Calculated properties

DFT-r2SCAN gives Hf2FeCoRh2Al2 [P-4m2] a log moment slope with log volume of 1.35 and a hydrostatic bulk modulus of 191 GPa.
DFT-r2SCAN predicts that intermetallic Ti2Nb3Pd [P-1] has a log moment slope with log volume of 4.35 and a hydrostatic bulk modulus of 151 GPa.